Within HSE, O vacancy with added H near the amorphous SiO2/amorphous InGaZnO4 interface (1.5 Å into the a-SiO2 from interface 2) (remark: one site in one model; includes a wider rearrangement of the stack; an unsure charge correction; the passivant doesn't stay bonded at the defect; not checked against measurements) is found to have a binding energy with respect to atomic H (positive = exothermic binding) at E_F = E_V of amorphous InGaZnO4 of 5.65 eV, a binding energy of H relative to a free H atom (positive if bound), Fermi level at midgap of amorphous InGaZnO4 of 4.34 eV and a H binding energy with E_F at the conduction band edge of a-InGaZnO4 (free-atom reference, positive = bound) of 3.03 eV. Within HISS, O vacancy with added H near the amorphous HfO2/amorphous InGaZnO4 interface (6.3 Å into the a-InGaZnO4 from interface 1) (remark: one site in one model; a nearby site is lower; a lower state of another sort isn't counted; a lower structure may be missing; the passivant doesn't stay bonded at the defect; includes a wider rearrangement of the stack; its depth differs with its charge; not checked against measurements) is found to have a binding energy E_b referenced to an isolated H atom, positive for a bound state, with the defect charge unchanged at +2 of 2.59 eV, a binding energy with respect to atomic H (positive = exothermic binding) at E_F = E_V of amorphous InGaZnO4 of 6.09 eV and a binding energy of H relative to a free H atom (positive if bound), Fermi level at midgap of amorphous InGaZnO4 of 4.31 eV.